## SnO(001) [P4/nmm] covered by SrGa4(112) [I4/mmm]
r²SCAN+rVV10 results
shortest distance across the interface: 2.76 angstrom
interfacial dipole energy: -0.05 eV

## Pm-3n V3Sb(100) on Pbca HfO2(001)
r²SCAN+rVV10 results
shortest distance across the interface: 1.93 angstrom
interfacial dipole energy: -1.38 eV

## BeSe(100) [F-43m] covered by Fe2B(001) [I4/mcm]
r²SCAN+rVV10 results
shortest distance across the interface: 2.05 angstrom
interfacial dipole energy: -1.09 eV

## P6222 NbGe2(10-10) on P-4m2 Ga2AsP(100) [zincblende (110)]
r²SCAN+rVV10 results
shortest distance across the interface: 2.36 angstrom
interfacial dipole energy: -0.88 eV

## InGaP2(100) [P-4m2] [zincblende (110)] covered by Co2MnSi(110) [Fm-3m]
r²SCAN+rVV10 results
shortest distance across the interface: 2.19 angstrom
interfacial dipole energy: 0.31 eV

## InGaP2(100) [P-4m2] [zincblende (110)] covered by YPd3(110) [Pm-3m]
r²SCAN+rVV10 results
shortest distance across the interface: 2.27 angstrom
interfacial dipole energy: -0.33 eV

## NdB3O6(10-1) [C2/c] covered by TmMg(100) [Pm-3m]
r²SCAN+rVV10 results
shortest distance across the interface: 2.21 angstrom
interfacial dipole energy: 0.63 eV

## CaF2(111) [Fm-3m] covered by HfSi(001) [Pnma]
r²SCAN+rVV10 results
shortest distance across the interface: 2.14 angstrom
interfacial dipole energy: 0.86 eV

## P-6m2 WC(10-10) on Pmc21 InGaN2(100) [wurtzite (11-20)]
r²SCAN+rVV10 results
shortest distance across the interface: 1.51 angstrom
interfacial dipole energy: 1.11 eV

## In6WO12(12-3-1) [R-3] covered by IrO2(110) [P4_2/mnm]
r²SCAN+rVV10 results
shortest distance across the interface: 1.98 angstrom
interfacial dipole energy: 0.71 eV

## YCrO3(001) [Pnma] covered by LaCuO3(10-14) [R-3c]
r²SCAN+rVV10 results
shortest distance across the interface: 1.88 angstrom
interfacial dipole energy: 1.18 eV

## P63/m Ti3Se4(10-10) on Cmc21 Si2N2O(110)
r²SCAN+rVV10 results
shortest distance across the interface: 1.93 angstrom
interfacial dipole energy: -1.34 eV

## AlF3(01-12) [R-3c] covered by Ag(111) [Fm-3m]
r²SCAN+rVV10 results
shortest distance across the interface: 2.56 angstrom
interfacial dipole energy: -0.13 eV

## Al2TiO5(010) [Cmcm] covered by Ni3Si(110) [Pm-3m]
r²SCAN+rVV10 results
shortest distance across the interface: 1.87 angstrom
interfacial dipole energy: -0.54 eV

## ZnSnAs2(101) [I-42d] covered by SrAg5(10-10) [P6/mmm]
r²SCAN+rVV10 results
shortest distance across the interface: 2.61 angstrom
interfacial dipole energy: -1.49 eV

## La2Si2O7(011) [P2_1/c] covered by LaRh2(100) [Fd-3m]
r²SCAN+rVV10 results
shortest distance across the interface: 2.43 angstrom
interfacial dipole energy: 2.06 eV